Computed values

Within DFT (r2SCAN), a neutral interstitial B atom in tetragonal Ag5 Al3 (space group P-4m2, no. 115) (32-atom simulation cell) is found to have a largest shift of a host atom of 0.199 Å.

Within DFT (r2SCAN), a neutral native N interstitial in monoclinic ordered Sc0.125In0.75Ga0.125N (space group C2/m, no. 12) (32-atom simulation cell) is found to have a largest shift of a host atom of 0.513 Å.